Computed values

Crystal	Space group	Functional	Theoretical bandgap energy [eV]
Cs2SrCeO4	P2/m, no. 10	hybrid DFT (HSE06)	3.93